Simulation summary

With LDA, we obtain for Na4H4Cl5F3 in Cm (remark: doubtful: it includes the strain energy of another functional's geometry) an energy of mixing from NaHF2 and NaHCl2 in the Pnnm structure of 49.81 meV/atom.